{"formula": "gaseous P2H4", "case": "name: diphosphane", "xc": "ωB97X-D3(BJ)", "P-H bond distance [Å]": 1.414, "P–P distance [Å]": 2.198}